First-principles data

Q: What does TPSS give for tetragonal Cr2Fe4AlGa (space group P-4m2)?
A: The N(E) within ~0.4 eV of EF is 1.119 states/eV per atom, the spin polarisation in the vicinity of the Fermi level is 23.16 % and the highest spin magnetic moment among all atomic sites is 2.285 Bohr magnetons.

Task: estimate the r²SCAN+SOC result for Pb replacing In (PbIn) in tetragonal MgLaZn2In (space group I-4m2) (1 in 5).
Answer: N(E) within ~0.4 eV of EF 0.458 states/eV per atom

Q: What does DFT (LDA) give for Pt replacing Au (PtAu) (site 2 of 2) in tetragonal Ca5Au4In (space group P4/mmm) (1 in 16)?
A: The N(E) within ~0.4 eV of EF is 0.565 states/eV per atom.

Q: What does DFT (r2SCAN) give for cubic ZrRu3C (space group Pm-3m)?
A: The N(E) within ~0.4 eV of EF is 0.314 states/eV per atom.

Q: What does hybrid DFT (HSE06) give for Ta replacing Gd (Ta_Gd) in tetragonal GdV2O4 (space group I4_1/amd) (1 in 4) (remark: not the ground state)?
A: The N(E) within ~0.4 eV of EF is 0.137 states/eV per atom, the spin polarisation in the vicinity of the Fermi level is 100 %, the M_tot per cell is 43 Bohr magnetons and the highest spin magnetic moment among all atomic sites is 6.932 Bohr magnetons.

Task: estimate the OFR2 result for hexagonal TaNi7 (space group P-6m2).
Answer: N(E) within ~0.4 eV of EF 1.452 states/eV per atom

Task: estimate the DFT (r2SCAN) result for a neutral Si vacancy (VSi) in tetragonal Pt5AgSi (space group P4/mmm) (28-atom cell).
Answer: N(E) within ~0.4 eV of EF 0.719 states/eV per atom

Task: estimate the DFT (r2SCAN) result for Ru replacing Rh (RuRh) in skutterudite RhP3 (1 in 8).
Answer: N(E) within ~0.4 eV of EF 0.114 states/eV per atom

Task: estimate the DFT-PBEsol result for a neutral Ni-on-Ga antisite (12-fold site) in UNiGa5 (space group P4/mmm) (28-atom cell) (remark: not the ground state).
Answer: N(E) within ~0.4 eV of EF 1.007 states/eV per atom, spin polarisation in the vicinity of the Fermi level 34.64 % and highest spin magnetic moment among all atomic sites 0.899 Bohr magnetons

Q: What does DFT (r2SCAN) give for In substituting for Ge (next to 1 C) in Ge2Si3C5 (space group P1) (1 in 8)?
A: The N(E) within ~0.4 eV of EF is 0.090 states/eV per atom.

Q: What does DFT (LDA) give for Hf replacing Ba (HfBa) in tetragonal BaAuZn2Ga (space group I4mm) (1 in 5)?
A: The N(E) within ~0.4 eV of EF is 0.435 states/eV per atom.

Task: estimate the BEEF-vdW result for a neutral N vacancy (VN) (next to 6 Nb) in orthorhombic Nb5WC2N4 (space group Imm2) (24-atom cell).
Answer: N(E) within ~0.4 eV of EF 0.304 states/eV per atom